Computed values

r²SCAN+rVV10 with HSE06 band edges predicts that MgPd(110) (Pm$\bar{3}$m)/NdAlO$_{3}$(10$\bar{1}$4) (R$\bar{3}$c) (remark: this method failed a lab check: a barrier's change between two metals on one substrate; 4f levels left out) has an electron barrier of 1.50 eV and a hole barrier of 4.17 eV.

r²SCAN+rVV10 with HSE06 band edges predicts that V$_{3}$Sn(110) (Pm$\bar{3}$n)/CuInSe$_{2}$(110) (I$\bar{4}$2d) (remark: this method failed a lab check: a barrier's change between two metals on one substrate) has an electron barrier of 0.223 eV and a hole barrier of 0.519 eV.